First-principles data

PON9 (P21/c); HSE06+D3; E$_{f}$ 0.3 eV atom⁻¹
MnFe$_{5}$ (Amm2); r2SCAN; atomic volume 13 Å³/atom
YSc$_{2}$S$_{3}$ (P$\bar{3}$m1); r2SCAN; atomic volume 19 Å³/atom
Zn$_{3}$BeSe$_{4}$ (P$\bar{4}$3m); r2SCAN+rVV10; shear elastic modulus 35 GPa; Young's modulus 89 GPa
Ta$_{5}$Ga$_{3}$ (I4/mcm); r2SCAN; atomic volume 17 Å³/atom
CoTiO3 (R3c); r2SCAN+U; shear elastic modulus 77 GPa; Young's modulus 204 GPa
SrB$_{2}$S$_{4}$ (R$\bar{3}$); r2SCAN; theoretical density 2.49 g/cm^3; formation energy ΔE$_{cp}$ relative to the most competing phases 13 meV/atom; cohesive energy of the solid 4.80 eV atom⁻¹
BaMn$_{2}$O$_{3}$ (Immm); r2SCAN; shear elastic modulus 49 GPa; Young's modulus 130 GPa